Calculated properties

Within r²SCAN+rVV10//rev-vdW-DF2, the decomposition of surface-bound HCOOH to surface-bound COOH and H on Mo(110) with 2.7 coadsorbed CH2CHCH2 per nm² (slab area 1.12 × 10⁻¹⁴ cm² per cell) (remark: the same calculation in rev-vdW-DF2 missed its lab check on clean surfaces' barriers; any barrier to entering the layer is left out) is found to have an energy of the transition state relative to the gas-phase reactant of -1.38 eV.